Simulation summary

r2SCAN shifted to the HSE06 gap predicts that LiCu2PdCl6 [P1] has a calculated onset above band gap of 0.00 eV, an onset of direct absorption at 10 per μm of 0.78 eV and an efficiency of an ideal solar cell 0.5 μm thick by direct absorption of 25.0 %.

r2SCAN shifted to the HSE06 gap predicts that CdRhF6 [R-3] has a calculated onset above band gap of 0.03 eV, an onset of direct absorption at 10 per μm of 2.37 eV, a direct absorption at 589 nm of 0.00 per μm and an efficiency of an ideal solar cell 0.5 μm thick by direct absorption of 9.7 %.

r2SCAN shifted to the HSE06 gap gives PuCsTeO<sub>6</sub> [Imma] a calculated onset above band gap of 0.09 eV, an onset of direct absorption at 10 per μm of 2.76 eV, a direct absorption at 589 nm of 0.00 per μm and an efficiency of an ideal solar cell 0.5 μm thick by direct absorption of 15.8 %.

r2SCAN shifted to the HSE06 gap gives WMg<sub>2</sub>AgO<sub>6</sub> [P1] a calculated onset above band gap of 0.02 eV, an onset of direct absorption at 10 per μm of 1.77 eV, a direct absorption at 589 nm of 30 per μm and an efficiency of an ideal solar cell 0.5 μm thick by direct absorption of 30.9 %.